{"formula": "tetragonal TiIn23Al8P32", "sg": "P-42m, no. 111", "xc": "r2SCANh", "calculated band gap with SOC [eV]": 1.48, "D_calc [g/cm3]": 4.19, "energy relative to competing phases [meV per atom]": 34}
{"formula": "triclinic PbCu8Si3S12", "sg": "P1, no. 1", "xc": "B3LYP", "calculated band gap with SOC [eV]": 1.02, "D_calc [g/cm3]": 4.09, "energy relative to competing phases [meV per atom]": 37}
{"formula": "monoclinic Ba15MgSn8O32", "sg": "Cm, no. 8", "xc": "r2SCANh", "calculated band gap with SOC [eV]": 4.23, "D_calc [g/cm3]": 6.47, "energy relative to competing phases [meV per atom]": 48}
{"formula": "triclinic Sr7Hg8CdS16", "sg": "P-1, no. 2", "xc": "HSEsol", "calculated band gap with SOC [eV]": 2.87, "D_calc [g/cm3]": 5.56, "energy relative to competing phases [meV per atom]": 66}
{"formula": "monoclinic CdZn2Se3", "sg": "Cc, no. 9", "case": "temperature: 300, carriers: electrons, doping: 19", "xc": "r2SCAN's bands with HSE06's correction to the gap (with spin-orbit coupling)", "calculated band gap with SOC [eV]": 1.95}
{"formula": "Ca7ZnSn16O40", "sg": "Fmm2", "xc": "HSE06", "calculated band gap with SOC [eV]": 3.25, "D_calc [g/cm3]": 5.33, "energy relative to competing phases [meV per atom]": 81}
{"formula": "triclinic La8Ag7AuO16", "sg": "P-1, no. 2", "xc": "r2SCANh", "calculated band gap with SOC [eV]": 3.86, "D_calc [g/cm3]": 6.21, "energy relative to competing phases [meV per atom]": 18}
{"formula": "triclinic Ba8CrRh7F40", "sg": "P-1, no. 2", "xc": "HSEsol", "calculated band gap with SOC [eV]": 3.25, "D_calc [g/cm3]": 5.58, "energy relative to competing phases [meV per atom]": 46}
{"formula": "Ca8HfTi15O40", "sg": "Cm", "xc": "r2SCANh", "calculated band gap with SOC [eV]": 4.35, "D_calc [g/cm3]": 3.76, "energy relative to competing phases [meV per atom]": 41}
{"formula": "monoclinic LaIn8Ga16Al7O48", "sg": "C2, no. 5", "xc": "r2SCANh", "calculated band gap with SOC [eV]": 3.60, "D_calc [g/cm3]": 5.79, "energy relative to competing phases [meV per atom]": 67}
{"formula": "Ag7AuAl8O16", "sg": "P-6m2", "xc": "HSE06", "calculated band gap with SOC [eV]": 2.36, "D_calc [g/cm3]": 6.69, "energy relative to competing phases [meV per atom]": -1}
{"formula": "triclinic Ag16Ga15AlSe24S8", "sg": "P1, no. 1", "xc": "HSE06", "calculated band gap with SOC [eV]": 1.60, "D_calc [g/cm3]": 5.31, "energy relative to competing phases [meV per atom]": 6}